Cu2InO4 (space group R-3m) / DFT-r2SCAN / largest atomic moment: 0.70 μB / magnetisation: 0.00 T / size of the spin polarisation at Fermi level: 0.00 % / lead of parallel spins over the best other order: -10 meV per magnetic atom
ScNb2MoC3H (space group R3m) / DFT-r2SCAN / formation energy: -0.52 eV/atom